DFT results

BaSrZn₄In₂Ga₂ [Amm2] | PET-OMat-S (machine-learned potential) | E_form -0.31 eV per atom
PtPdSi [F-43m] | MACE-MPA-0 (machine-learned potential) | bulk modulus K 165 GPa
NaLi₂Ta₃O₆ [Cm] | PBEsol | bulk modulus K 163 GPa
Ta₃Ni [Pm-3n] | MACE-MPA-0 (machine-learned potential) | average volume per atom 16.1 Å3/atom